LiAlTe2 (I-42d)
functional: HSE
calculated least direct gap: 3.13 eV
calculated band gap with spin-orbit coupling: 2.88 eV

Ge1 Rb1 Se4 Sm1 (P212121, No. 19)
functional: HSE06+D3
remark: 4f moments left out
magnetic moment: 0.00 μB/atom

Li1 Ni1 O4 Sn1 (Imma, No. 74), neutral vacancy on the O sublattice (V(O)), O-rich conditions
functional: r²SCAN+U
formation energy: 1.94 eV

ScMg5 (Cmmm)
functional: r²SCAN
density: 2.02 g/cm³
energy above competing phases: 8 meV/atom
cohesive energy: 2.11 eV/atom
states at Fermi level: 0.53 per eV per atom

Co3 Ni8 (113) (C2/m, No. 12)
functional: RPBE
adsorption energy of whole N2 in RPBE: -0.19 eV

Cs3 Ga1 Se3 (P21/c, No. 14)
functional: r²SCAN+rVV10
magnetic moment: 0.00 μB/atom

half-Heusler HoPtSb, neutral vacancy on the Pt sublattice (V(Pt)), Pt-rich conditions
functional: r²SCAN
formation energy: 1.86 eV

KCaPt6B2 (P6/mmm)
functional: r²SCAN+rVV10
magnetic moment: 0.00 μB/atom